Calculated properties

VNbO4 in #12, (1 1 0) face, 3.7 Å thin film; GGA-PBEsol; work function 4.53 eV
WIr2Ga in #123; r2SCAN meta-GGA; lattice constant a 2.829 Å; lattice constant c 7.175 Å; density 18.45 g/cm³; mean distance to the nearest neighbour 2.664 Å; shortest distance between two atoms 2.642 Å
Co2Pd3Ni3 in #8, Cu_{Pd} center (next to 4 Co, 5 Ni and 3 Pd), 1-in-9 replacement; HSE06 hybrid DFT; density of states within about 0.4 eV of the Fermi level 0.287 states/eV per atom; spin polarisation near the Fermi level -25.60 %; net spin moment of the cell 23.23 μB; largest spin moment on one atom 2.186 μB
ordered Al0.75Ga0.25Se0.5S0.5 in #8; PET-MAD-S 1.6+D3(BJ) (machine-learned potential); energy of formation -0.84 eV/atom
ordered Ta3W0.5Mo0.5 in #139, neutral V_{Mo} center, 32-atom cell, μ_i = μ_i(pure element); r2SCAN meta-GGA; defect formation energy 3.25 eV
AgAlTe2 in I-42d, Mo substituting for Al, 1 in 8; r²SCAN+rVV10; calculated widest gap near the Fermi level 0.404 eV; calculated gap between filled and empty levels 0.404 eV; vs measured: undoped AgAlTe2 (chalcopyrite, I-42d): band gap 2.2 eV
LaScPt2Ge2 in #164, (10-10) face, 11.3 Å thin film; GGA-PBEsol; density of states within about 0.2 eV of the Fermi level 0.639 states/eV per atom
Sr2Pd4InAs3 in #21, Ca_{Sr} center, 1-in-6 replacement; HSE06 hybrid DFT; substitution energy 0.16 eV
Pd4Ag3Cu in C2/m, Au substituting for Ag (next to 4 Ag and 8 Pd), 1 in 12; r²SCAN+SOC (remark: doubtful: it includes the strain energy of another functional's geometry); substitution energy -0.17 eV
SnPt2Se6, In_{Sn} center in a sheet, 1-in-4 replacement; HSE12s; electron affinity 6.21 eV
Au3Al2 in #62; r2SCAN meta-GGA; energy of formation -0.36 eV/atom
In2Ga2PAs3 in Pm, Sn substituting for As (site 6 of 6), 1 in 12; PET-OMAD-S+D3(BJ) (machine-learned potential); substitution energy 1.20 eV